Simulation summary

[HISS] complex of added fluorine and a trivalent carbon center (back-bonded to three Si) near the interface in SiO₂-covered 4H-SiC(112̄0), 0.9 Å on the 4H-SiC side of interface 1 (remark: one site in one model; the site was built around H, so may be tight; a lower structure may be missing; not checked against measurements): energy required to remove the F atom to a free neutral atom at fixed defect charge 0 = 3.61 eV, binding energy of F relative to the gas-phase atom (Fermi energy at the valence-band maximum of 4H-SiC, positive if favourable) = 3.61 eV, E_bind(F) (isolated-atom reference, exothermic positive, E_F at midgap of 4H-SiC) = 3.61 eV, binding energy relative to an isolated F atom with the Fermi level at the conduction band minimum of 4H-SiC (positive = bound) = 2.27 eV
[DFT (r2SCAN)] O-deficient site (V_O) with added F close to the a-HfO₂/a-In₃GaZn₂O₈ interface, 2.9 Å deep in a-In₃GaZn₂O₈, measured from interface 1 (remark: one site in one model; includes a wider rearrangement of the stack; a lower structure may be missing; not checked against measurements): E_bind of F (isolated-atom reference, positive = stable against loss of the atom), E_F at the amorphous In₃GaZn₂O₈ VBM = 3.65 eV, binding energy of F relative to a free F atom (positive if bound), Fermi level at midgap of amorphous In₃GaZn₂O₈ = 4.24 eV, binding energy of F relative to a free F atom (positive if bound), Fermi level at the CBM of amorphous In₃GaZn₂O₈ = 4.83 eV
[HISS] an As dangling bond (backed by one Al, one Ga and one In) with added F near the interface of Al2O3 on As-terminated In0.5Ga0.5As(001), 0.8 Å into the In0.5Ga0.5As from interface 2, the lower As-terminated (001) face of In0.5Ga0.5As against Al2O3 (remark: one site in one model; the carrier is trapped on other atoms nearby; the site was built around H, so may be tight; a lower structure may be missing; a nearby site is lower; a lower state of another sort isn't counted; not checked against measurements): energy required to remove the F atom to a free neutral atom at fixed defect charge 0 = 3.63 eV
[HISS] O-deficient site (V_O) with added F close to the a-Al₂O₃/a-In₃GaZn₂O₈ interface, 1.3 Å deep in a-In₃GaZn₂O₈, measured from interface 1 (remark: one site in one model; a nearby site is lower; a lower state of another sort isn't counted; a lower structure may be missing; not checked against measurements): E_bind of F (isolated-atom reference, positive = stable against loss of the atom), E_F at the amorphous In₃GaZn₂O₈ VBM = 2.45 eV, binding energy of F relative to a free F atom (positive if bound), Fermi level at midgap of amorphous In₃GaZn₂O₈ = 4.04 eV, binding energy of F relative to a free F atom (positive if bound), Fermi level at the CBM of amorphous In₃GaZn₂O₈ = 5.64 eV
[HISS] an O vacancy with added F near the interface of amorphous HfO2 on amorphous InGaZn4O7, 1.0 Å into the amorphous HfO2 from interface 1 (remark: one site in one model; not checked against measurements): energy required to remove the F atom to a free neutral atom at fixed defect charge +1 = 7.24 eV
[DFT (r2SCAN)] O-deficient site (V_O) with added F close to the a-Al₂O₃/a-InGaZnO₄ interface, 1.2 Å deep in a-Al₂O₃, measured from interface 1 (remark: one site in one model; includes a wider rearrangement of the stack; not checked against measurements): energy required to remove the F atom to a free neutral atom at fixed defect charge +1 = 6.13 eV
[hybrid DFT (HSE06)] an O vacancy with added F near the interface of HfO2 on Si(001), 0.3 Å into the amorphous HfO2 from interface 1, the upper (001) face of Si against HfO2 (remark: one site in one model; the defect moves or rebonds away from this site; a nearby site is lower; not checked against measurements): energy required to remove the F atom to a free neutral atom at fixed defect charge 0 = 4.04 eV, binding energy E_b with respect to a free F atom (E_F at the Si VBM, E_b > 0 if bound) = 5.65 eV, dissociation energy to release a free F atom with the Fermi level at midgap of Si (positive if bound) = 5.09 eV, BE relative to gas-phase atomic F (E_C − E_F = 0 in Si, positive = favorable binding) = 4.53 eV
[DFT (r2SCAN)] O vacancy–F complex near the amorphous Al₂O₃/bixbyite In₂O₃(001) interface, located in bixbyite-type In₂O₃ at a distance of 0.0 Å from interface 1 (remark: one site in one model; not checked against measurements): energy required to remove the F atom to a free neutral atom at fixed defect charge +1 = 7.00 eV, E_bind referenced to a free F atom (Fermi energy at the VBM of bixbyite-phase In₂O₃, positive if favorable) = 5.24 eV, F removal energy referenced to the free atom at E_F = (E_c + E_v)/2 of bixbyite In₂O₃ (positive if bound) = 6.07 eV, energy released on binding a free F atom with the Fermi level at the bottom of the conduction band of bixbyite In₂O₃ = 6.53 eV
[hybrid DFT (HSE06)] O vacancy with added F near the interface of amorphous Al2O3 on β-Ga2O3(-201), 1.1 Å into the β-Ga2O3 from interface 1 (remark: one site in one model; not checked against measurements): energy required to remove the F atom to a free neutral atom at fixed defect charge +1 = 6.09 eV, binding energy (positive if bound) relative to a free F atom (Fermi level at the VBM of β-Ga2O3) = 3.32 eV, binding energy (positive if bound) relative to a free F atom (Fermi level at mid-gap of β-Ga2O3) = 5.42 eV, binding energy (positive if bound) relative to a free F atom (Fermi level at the CBM of β-Ga2O3) = 3.88 eV
[HISS] regular Si-Si bond with added F near the interface of nitrided SiO2 on Si(001), located in Si, interface 1 at a distance of 1.2 Å (remark: one site in one model; the defect moves or rebonds away from this site; not checked against measurements): energy required to remove the F atom to a free neutral atom at fixed defect charge 0 = 3.93 eV
[hybrid DFT (HSE06)] a Ge dangling bond (backed by three Ge) with added F near the interface of Al2O3 on Ge(001), 0.3 Å into the Ge from interface 1, the upper (001) face of Ge against Al2O3 (remark: one site in one model; includes a wider rearrangement of the stack; the site was built around H, so may be tight; a lower structure may be missing; the passivant also bonds to other atoms; not checked against measurements): binding energy E_b with respect to a free F atom (E_F at the Ge VBM, E_b > 0 if bound) = 3.54 eV, dissociation energy to release a free F atom with the Fermi level at midgap of Ge (positive if bound) = 3.87 eV, BE relative to gas-phase atomic F (E_C − E_F = 0 in Ge, positive = favorable binding) = 4.21 eV
[hybrid DFT (HSE06)] O-deficient site (V_O) with added F close to the a-HfO₂/a-InGa₃Zn₂O₈ interface, 0.7 Å deep in a-InGa₃Zn₂O₈, measured from interface 1 (remark: one site in one model; includes a wider rearrangement of the stack; not checked against measurements): energy required to remove the F atom to a free neutral atom at fixed defect charge +1 = 5.40 eV
[HISS] Si_db + F (site back-bonded to three Si) near the interface of an Al₂O₃ film on a Si(001) substrate, 0.9 Å beneath the top (001) surface of Si in contact with Al₂O₃, interface 1 (remark: one site in one model; the site was built around H, so may be tight; a lower structure may be missing; the passivant also bonds to other atoms; not checked against measurements): energy required to remove the F atom to a free neutral atom at fixed defect charge 0 = 5.41 eV, binding energy E_b with respect to a free F atom (E_F at the Si VBM, E_b > 0 if bound) = 5.24 eV, dissociation energy to release a free F atom with the Fermi level at midgap of Si (positive if bound) = 5.41 eV, BE relative to gas-phase atomic F (E_C − E_F = 0 in Si, positive = favorable binding) = 4.87 eV
[hybrid DFT (HSE06)] O-deficient site (V_O) with added F close to the a-HfO₂/a-InGaZnO₄ interface, 2.4 Å deep in a-InGaZnO₄, measured from interface 1 (remark: one site in one model; includes a wider rearrangement of the stack; not checked against measurements): energy required to remove the F atom to a free neutral atom at fixed defect charge +1 = 5.48 eV
[DFT (r2SCAN)] O vacancy with added F near the interface of SiO2 on Si0.75Ge0.25(001) strained to Si, 1.8 Å deep in a-SiO₂, measured from interface 1 (remark: one site in one model; not checked against measurements): energy required to remove the F atom to a free neutral atom at fixed defect charge 0 = 4.55 eV, F removal energy referenced to the free atom at E_F = (E_c + E_v)/2 of Si₀.₇₅Ge₀.₂₅ (positive if bound) = 4.55 eV, F removal energy referenced to the free atom at E_F = E_v + E_g of Si₀.₇₅Ge₀.₂₅ (positive if bound) = 4.60 eV
[hybrid DFT (HSE06)] O-deficient site (V_O) with added F close to the a-SiO₂/a-InGaZnO₄ interface, 3.3 Å deep in a-InGaZnO₄, measured from interface 1 (remark: one site in one model; includes a wider rearrangement of the stack; not checked against measurements): energy required to remove the F atom to a free neutral atom at fixed defect charge +1 = 5.18 eV
[hybrid DFT (HSE06)] O-deficient site (V_O) with added F close to the a-HfO₂/a-In₂O₃ interface, 2.4 Å deep in a-In₂O₃, measured from interface 1 (remark: one site in one model; a lower structure may be missing; not checked against measurements): E_bind of F (isolated-atom reference, positive = stable against loss of the atom), E_F at the amorphous In₂O₃ VBM = 2.40 eV, binding energy of F relative to a free F atom (positive if bound), Fermi level at midgap of amorphous In₂O₃ = 3.41 eV, binding energy of F relative to a free F atom (positive if bound), Fermi level at the CBM of amorphous In₂O₃ = 4.43 eV
[DFT (r2SCAN)] F-decorated N dangling bond at an Si–N–Si site close to the Si₄O₅N₂-on-Si(001) interface, 4.5 Å deep in a-Si₄O₅N₂, measured from interface 2 (remark: one site in one model; the site was built around H, so may be tight; a lower structure may be missing; not checked against measurements): binding energy E_b with respect to a free F atom (E_F at the Si VBM, E_b > 0 if bound) = 2.29 eV, dissociation energy to release a free F atom with the Fermi level at midgap of Si (positive if bound) = 1.91 eV, BE relative to gas-phase atomic F (E_C − E_F = 0 in Si, positive = favorable binding) = 1.53 eV